- MgPd2Si (space group Fm-3m): r2SCAN hyperbolic bandwidth 0.00 eV, chroma C* 40, CIE 1976 lightness (L*) 68, redness (a*) 29, b* 27, minimum plasma energy over polarizations 7.50 eV
- Pd<sub>2</sub>BaSi<sub>2</sub> (space group I4/mmm): r2SCAN hyperbolic bandwidth 0.00 eV, chroma C* 21, CIE 1976 lightness (L*) 83, redness (a*) -2, b* 21, minimum plasma energy over polarizations 3.77 eV
- Na2LiAu (space group Cmme): r2SCAN hyperbolic bandwidth 0.00 eV, chroma C* 4, CIE 1976 lightness (L*) 92, redness (a*) -1, b* 4, minimum plasma energy over polarizations 4.43 eV
- CdZr<sub>5</sub>P<sub>4</sub> (space group P-3m1): r2SCAN hyperbolic bandwidth 0.00 eV, chroma C* 9, CIE 1976 lightness (L*) 79, redness (a*) 0.00, b* 9, minimum plasma energy over polarizations 1.67 eV